Calculated properties

DFT-PBE predicts that Ga4P2AsSb (Cm) has a lattice constant a of 13.48 Å, a b-axis length of 4.060 Å, a c-axis length of 7.038 Å, a D_calc of 4.704 g/cm³, an average nearest-neighbor distance ⟨dNN⟩ of 2.435 Å and an angle β between the conventional lattice vectors a and c of 100.0 degrees. DFT (LDA) gives rock-salt ErSb (Fm-3m) a magnetic moment of 1.3 μB per atom. MEAM (force field) predicts that Fe3Co2 (Fmmm) (-1% (100) biaxial strain) has a strain energy Es of 1.289 meV/atom and a mean in-plane stress σ∥ (positive = tensile) of -1.760 GPa. DFT-PBE gives cubic Rb2SiF6 (Fm-3m) (+1% uniaxial strain along [001], other dimensions held) (remark: doubtful) a directionally averaged hole effective mass (harmonic mean) of 8.236 m_e.